First-principles data

1. HfI4/a-SiO2 with 4.1 surface Si-CH3 groups per nm², molecularly adsorbed at 0.69 per nm²: HSE06-D3//r²SCAN+rVV10 (remark: not checked against measurements; one small patch, and a learned potential made the glass; at best metastable, as a reacted form is lower in r2SCAN+rVV10) energy of adsorption, negative when adsorption is favorable -1.20 eV